Q: What does PBE give for ReVSi4 (C2/m, monoclinic)?
A: The electronic DOS in a window of about ±0.2 eV centered on the Fermi energy is 0.146 states/eV per atom.